Computed values

EAM (force field) run on Au3Pd2 [Immm] (remark: without LO-TO splitting) finished: highest optical phonon frequency at Γ = 156 1/cm
MACE-MPA-0 (machine-learned potential) run on intermetallic V2Cr3 [I4/mmm] finished: lowest zone-center optical phonon frequency (negative if imaginary) = 135.8 1/cm
PET-MAD-S 1.6 (machine-learned potential) run on intermetallic Ag3Al5 [Pmm2] finished: polycrystalline shear modulus in the Voigt-Reuss-Hill approximation = 32.50 GPa, Hill Young's modulus E_H = 87.53 GPa, Hill-averaged Poisson ratio = 0.347, polycrystalline longitudinal sound velocity = 4.871 km/s, S-wave velocity of the polycrystalline material = 2.359 km/s, Θ_D (elastic) = 311.3 K
HISS+SOC run on CaAg2GeS4 [I222] finished: calculated bandgap = 1.77 eV
GLLB-SC run on InAl3P4 [P3m1] finished: calculated minimum direct band gap = 2.962 eV
HSE06 hybrid DFT run on ruthenium copper oxide (RuCuO3) [Pmmm] finished: average volume per atom = 11.1 Å³/atom
HSE06 hybrid DFT run on cesium potassium palladium hydride (CsKPdH2) [R3m], in the CsRbPdH2 lattice finished: calculated minimum direct band gap = 2.690 eV
r2SCAN meta-GGA run on SiF3 [Fm-3m] finished: theoretical density = 2.401 g/cm³, mean NN distance = 1.758 Å, unit-cell edge length a = 7.779 Å, mean distance between the silicon site and the 6 closest atoms = 1.945 Å
HSE06 hybrid DFT run on intermetallic Sc4RhIn [P4/mmm] finished: average volume per atom = 21.4 Å³/atom
optB88-vdW run on AuSbO4 [I-4] finished: hole effective mass m_h* harmonically averaged over directions = 2.476 m_e
r2SCAN meta-GGA run on copper indium gallium sulfide (Cu2InGaS4) [I-4], -0.75% strain applied along the [110] axis finished: lowest zone-center optical phonon frequency (negative if imaginary) = 75.77 1/cm
r2SCAN meta-GGA run on PtZnGe4N4 [P42/mcm] finished: hole effective mass m_h* harmonically averaged over directions = 1.837 m_e